Crystal	Method	Remark	300 °C reverse rate constant per site at unit coverages, log10(k/s⁻¹)
surface reaction Al(CH3)I2_ads → AlI2_ads + CH3_ads over Mo(321)	harmonic transition-state theory on optB88-vdW//rev-vdW-DF2	the same calculation in rev-vdW-DF2 missed its lab check on barriers; a bond is so stretched that an adsorbate may be little more than its pieces; only an estimate, as no saddle converged; a reactant or product has no intact minimum	5.3